| Compound | Space group | Theory | Result |
|---|---|---|---|
| PuAuSbH | No. 129 | r2SCAN | calculated energy gap 0.0 eV |
| Rb3Au3Cl8 | No. 15 | r2SCAN+rVV10 | C46 -3.9 GPa |
| Ti3Mn4P4 | Immm | r2SCAN | resistivity–mean free path product along the worst axis 25.2 ×10⁻¹⁶ Ω m² |
| ZnCoGeO4 | No. 91 | r2SCAN+U shifted to the HSE06 gap | energy at which direct absorption first reaches 1 per micrometre 4.15 eV; calculated onset–gap separation (E_onset − E_gap) 1.06 eV; energy at which direct absorption first reaches 10 per micrometre 4.73 eV; direct contribution to the absorption coefficient at 589 nm 0.00 per μm; maximum theoretical PV efficiency for a 0.5-micrometer-thick absorber (direct absorption only) 0.5 % |